First-principles data

We ran PET-MAD-S 1.6 (machine-learned potential) on tetragonal Os₈AlGa (P4/m, tetragonal) (1/1 SL) and found that its isotropic shear modulus μ (Hill approximation) is 159.3 GPa, its E_Hill is 409.9 GPa, its Poisson's ratio (Voigt–Reuss–Hill average) is 0.287, its isotropic aggregate V_P is 5.274 km/s, its transverse wave speed c_T in a polycrystalline solid is 2.883 km/s and its Debye temperature Θ_D from the average sound velocity is 396.9 K.
We ran PET-OMat-S (machine-learned potential) on trigonal ScAgCdP₂ (P3m1, trigonal) and found that its isotropic shear modulus μ (Hill approximation) is 40.04 GPa, its E_Hill is 103.2 GPa, its single-crystal elastic constant C11 is 142.1 GPa, its single-crystal elastic constant C12 is 59.88 GPa, its single-crystal elastic constant C13 is 54.27 GPa and its single-crystal elastic constant C33 is 115.0 GPa.